## C₆H₁₃N₃O₉S₂ (P1̄, #2)
r2SCAN+rVV10 shifted to the HSE06 gap results
n(589 nm) at 23° from the a axis: 1.51
589 nm refractive index for polarization 16° off the c-axis: 1.70
refractive index at 589 nm for light polarized at 6° to b: 1.73

## RbBiZnF₆ (rubidium bismuth zinc fluoride) (P3̄1c, #163)
r2SCAN shifted to the HSE06 gap+SOC results
no(589 nm): 1.58
refractive index at 589 nm for light polarized along c: 1.53

## La₃CuSnS₇ (lanthanum copper tin sulfide) (P6₃, #173)
r2SCAN shifted to the HSE06 gap results
no(589 nm): 2.72
refractive index at 589 nm for light polarized along c: 2.63

## V₂P₃O₁₁ (P1̄, #2)
r2SCAN+U shifted to the HSE06 gap results
589 nm refractive index for polarization 30° off the c-axis: 0.84
n(589 nm) at 24° from the a axis: 1.47
refractive index at 589 nm for light polarized at 43° to b: 1.68

## CsPO₂N₂H₄ (P4₃2₁2, #96)
r2SCAN shifted to the HSE06 gap results
no(589 nm): 1.63
refractive index at 589 nm for light polarized along c: 1.62

## Rb₃TbHo₂O₆ (rubidium terbium holmium oxide) (C2/m, #12)
r2SCAN shifted to the HSE06 gap results
n(589 nm, E ⊥ ab): 1.81
real part of the refractive index for E ∥ a at 589 nm: 1.88
nb(589 nm): 1.88

## ZnMgSi₂P₄ (I4̄, #82)
r2SCAN shifted to the HSE06 gap results
no(589 nm): 3.16
refractive index at 589 nm for light polarized along c: 3.18

## BiScBr6 (C2)
r2SCAN+rVV10 shifted to the HSE06 gap results
n(589 nm, E ⊥ ab): 2.13
real part of the refractive index for E ∥ a at 589 nm: 2.24
nb(589 nm): 2.24

## KMnP4O12 (C2/m)
r2SCAN+U shifted to the HSE06 gap results
589 nm refractive index for polarization 34° off the c-axis: 1.56
nb(589 nm): 1.56
n(589 nm) at 22° from the a axis: 1.62

## RbAtBr₄ (C2/c, #15)
r2SCAN+rVV10 shifted to the HSE06 gap results
589 nm refractive index for polarization 12° off the c-axis: 2.19
nb(589 nm): 2.35
n(589 nm) at 20° from the a axis: 2.67

## KAgThS₃ (potassium silver thorium sulfide) (Cmcm, #63)
r2SCAN+rVV10 shifted to the HSE06 gap results
real part of the refractive index for E ∥ a at 589 nm: 2.53
nb(589 nm): 2.30
refractive index at 589 nm for light polarized along c: 2.51

## Rb₃Dy₃HfS₈ (rubidium dysprosium hafnium sulfide) (R3̄m, #166)
r2SCAN+rVV10 shifted to the HSE06 gap results
no(589 nm): 2.36
refractive index at 589 nm for light polarized along c: 2.19

## AgCaSeBr (R3̄m, #166)
r2SCAN+rVV10 shifted to the HSE06 gap results
no(589 nm): 2.34
refractive index at 589 nm for light polarized along c: 2.37

## Na₄MoO₅ (sodium molybdenum oxide) (P1̄, #2)
r2SCAN shifted to the HSE06 gap results
refractive index at 589 nm for light polarized at 15° to b: 1.90
589 nm refractive index for polarization 29° off the c-axis: 1.90
n(589 nm) at 39° from the a axis: 2.01

## TlBa₃US₆ (thallium barium uranium sulfide) (R3̄c, #167)
r2SCAN+rVV10 shifted to the HSE06 gap results
no(589 nm): 2.56
refractive index at 589 nm for light polarized along c: 2.64

## Ag3AsS4 (Pmn21)
r2SCAN shifted to the HSE06 gap results
real part of the refractive index for E ∥ a at 589 nm: 2.89
nb(589 nm): 3.00
refractive index at 589 nm for light polarized along c: 2.99